First-principles data

Within DD-RSH-CAM, substitutional Y on the Si site in α-Si₃N₄ (on the 6c site with 4 N neighbours at a mean 1.74 Å) is found to have a dNN(Y–N) at q = -5 of 2.11 Å and a Δr(Y) from the lattice site, q = -5 of 0.52 Å.